| formula | space group | method | result | measured |
|---|---|---|---|---|
| SiS2 (silicon disulfide) | P4_2/mnm | DFT (r2SCAN) | formation energy -0.38 eV/atom | SiS2 (Ibam): formation enthalpy = -250.6 kJ/mol (298 K) |
| Sr2CaLa2Zr3O12(11-2) surface | P1 | DFT (r2SCAN) | γ_surf 1.23 J/m^2 | - |